First-principles data

Crystal  Space group  Theory  Result
AcSI  R-3m  HSE06  calculated band gap 4.03 eV
Cs3Mo2Br9  P6_3/mmc, #194  r²SCAN+rVV10  crystallographic density Dx 4.74 g cm⁻³; signed distance to the hull of all other phases (positive above) -44 meV atom⁻¹; crystal binding energy relative to isolated atoms 3.38 eV/atom